Simulation summary

LC-ωPBE gives a Si dangling bond back-bonded to two Si atoms and one O atom near the interface of a Si(001)/SiO2/Al-doped HfO2 stack (0.5 Å into the Si from interface 1, the upper (001) face of Si against SiO2, total charge 0, reaction: Si• + H2 → Si-H + H) (remark: one path at one site in one model; the same calculation in HSE06 missed its lab check) a forward barrier of 0.86 eV, a reverse barrier of 0.10 eV and a reaction energy (final less initial state) of 0.76 eV.
HISS predicts that trivalent Si center back-bonded to two Si atoms and one O atom near the Si(001)/SiO2 interface (1.2 Å into the Si from interface 1, total charge 0, reaction: Si-H + HF → Si-F + H2) (remark: one path at one site in one model; the reactants have a lower arrangement; not checked against measurements) has a forward barrier of 1.13 eV and a reaction energy (final less initial state) of -1.30 eV.
HSE06 hybrid DFT predicts that regular network O atom close to the interface of amorphous Al2O3 on amorphous InGa3Zn2O8 (1.2 Å into the amorphous Al2O3 from interface 1, total charge +1, reaction: O-H → H on another O, sought towards the channel's middle) (remark: one path at one site in one model; the reactants have a lower arrangement; not checked against measurements) has a forward barrier of 0.36 eV.
HSE06 hybrid DFT predicts that near-interfacial V_O in an amorphous Al2O3/InGaZnO4 bilayer, both layers amorphous (1.6 Å into the amorphous InGaZnO4 from interface 2, total charge +1, reaction: H in the O vacancy → the vacancy + H on a nearby anion) (remark: one path at one site in one model; not checked against measurements) has a forward barrier of 1.55 eV.
RPBE gives a Si dangling bond (backed by three C) near the interface of SiO2 on the polar faces of 4H-SiC (model 2) (0.7 Å into the 4H-SiC from interface 1, the Si face, (0001), of 4H-SiC against SiO2, total charge 0, reaction: Si• + H2 → Si-H + H) (remark: one path at one site in one model; no saddle lies above both ends; the same calculation in HSE06 missed its lab check) a forward barrier of 0.70 eV.
r²SCAN+rVV10 predicts that a •N≡Ga3 center near the SiO2 interface with polar GaN surfaces (1.0 Å into the GaN from interface 2, the N face, (000-1), of GaN against SiO2, total charge 0, reaction: among the atoms of N-H + H′2, a step that breaks H-H and forms N-H and Si-H) (remark: one path at one site in one model; a more direct path may be much lower; not checked against measurements) has a forward barrier of 0.91 eV and a reverse barrier of 0.75 eV.
HSE06 hybrid DFT predicts that a Si dangling bond (backed by two Si and one Ge, a model of the Pb1 centre) near the interface of SiO2 on pseudomorphic Si0.75Ge0.25(001) with the in-plane lattice constant of Si (1.0 Å into the Si0.75Ge0.25 from interface 1, total charge 0, reaction: Si-H + HF → Si-F + H2) (remark: one path at one site in one model; the reactants have a lower arrangement; not checked against measurements) has a forward barrier of 1.63 eV.
r2SCAN meta-GGA gives an N vacancy near the interface of Si3N4 on polar GaN surfaces (1.4 Å into the amorphous Si3N4 from interface 2, the N face, (000-1), of GaN against Si3N4, total charge +2, reaction: H in the N vacancy → the vacancy + H on a nearby anion) (remark: one path at one site in one model; not checked against measurements) a forward barrier of 0.99 eV, a reverse barrier of 2.46 eV and a reaction energy (final less initial state) of -1.47 eV.
RPBE predicts that a Si dangling bond (backed by three O) near the interface of SiO2 on Si0.5Ge0.5(001) strained to Si (3.6 Å into the amorphous SiO2 from interface 2, total charge 0, reaction: Si• + HCl → Si-Cl + H) (remark: one path at one site in one model; an end point may not be fully relaxed; not checked against measurements) has a forward barrier of 0.28 eV, a reverse barrier of 0.49 eV and a reaction energy (final less initial state) of -0.21 eV.
HISS gives near-interfacial V_O in an amorphous HfO2/InGaZn4O7 bilayer, both layers amorphous (0.8 Å into the amorphous HfO2 from interface 2, total charge +2, reaction: H in the O vacancy + H on a nearby anion → the vacancy + H2) (remark: one path at one site in one model; the reactants have a lower arrangement; not checked against measurements) a forward barrier of 0.28 eV.
r2SCAN meta-GGA gives an O vacancy near the interface of amorphous Al2O3 on cubic bixbyite In2O3(001) (0.0 Å into the amorphous Al2O3 from interface 2, total charge 0, reaction: the O vacancy + H2 → 2 H on its cations) (remark: one path at one site in one model; not checked against measurements) a forward barrier of 0.30 eV, a reverse barrier of 0.68 eV and a reaction energy (final less initial state) of -0.38 eV.
HISS predicts that near-interface oxygen vacancy in a-SiO2/a-InGaZnO4, structural model 2 (2.3 Å into the amorphous InGaZnO4 from interface 1, total charge +1, reaction: H in the O vacancy → the vacancy + H on a nearby anion) (remark: one path at one site in one model; may include a change elsewhere in the stack; not checked against measurements) has a forward barrier of 1.72 eV.